Ba<sub>2</sub>ScAlO<sub>5</sub> (space group #8) by DFT-r2SCAN → E<sub>form</sub> -3.3 eV per atom
BaGdF5 (space group C2/c), 155Gd Mössbauer spectrum by DFT-r2SCAN → Gd Mössbauer isomer shift with respect to a source in SmPd<sub>3</sub> 0.60 mm/s, signed quadrupole coupling constant (QCC) of Gd 4.39 mm/s, principal component of the electric field gradient at the gadolinium site 9.98 ×10²¹ V/m², electric field gradient asymmetry η at the gadolinium nucleus 0.69
Ti<sub>2</sub>PdCu<sub>2</sub>Zn<sub>2</sub> (space group #166) by DFT-r2SCAN → average net Bader charge per Ti atom 1.22 e, average net Bader charge per Pd atom -0.95 e, average net Bader charge per Cu atom -0.62 e, average net Bader charge per Zn atom -0.12 e
CoZrSbO<sub>6</sub> (space group #102) by r²SCAN+U shifted to the HSE06 gap → threshold energy for direct absorption of 1 per micrometer 3.02 eV, calculated energy difference ΔE (absorption onset minus band gap) 0.32 eV, threshold energy for direct absorption of 10 per micrometer 3.37 eV, direct optical absorption coefficient α at λ = 589 nm 0.00 per μm, photovoltaic efficiency limit of a 0.5 μm film from direct optical transitions 4.3 %
TaNbNi<sub>4</sub>Ir<sub>2</sub> (space group #38) by DFT-r2SCAN → mean imaginary part of the interband dielectric function from 800 to 2500 nm 42
CoPdAl2 (space group P4/mmm) by DFT-r2SCAN → net magnetization 0.2 μ_B/atom
La<sub>3</sub>Rh<sub>6</sub>Sb<sub>2</sub> (space group #229) by DFT-r2SCAN → electron population outside the atomic regions per formula unit 0.05
Ba2YbInSe5 (space group Cmc2_1) by r²SCAN+rVV10 → E<sub>form</sub> -1.8 eV per atom
CrSiF6 (space group P-1) by r²SCAN+U → electron band mass 8.50 m_e
Cs<sub>5</sub>Rb<sub>2</sub>OCl (space group #36) by r²SCAN+rVV10 → average net Bader charge per Cs atom 0.61 e, average net Bader charge per Rb atom -0.34 e, average net Bader charge per O atom -1.47 e, average net Bader charge per Cl atom -0.89 e
FeVO<sub>4</sub> (iron orthovanadate) (space group #12) by r²SCAN+U shifted to the HSE06 gap → refractive index at 589 nm at 20° to the c axis 2.40, refractive index for 589 nm light polarised at an angle of 46° to the a-axis 2.60, real part of the refractive index at 589 nm with the electric field 28° off the b axis 2.61
KSn<sub>5</sub>Br<sub>11</sub> (space group #12) by r²SCAN+rVV10 → E<sub>form</sub> -0.9 eV per atom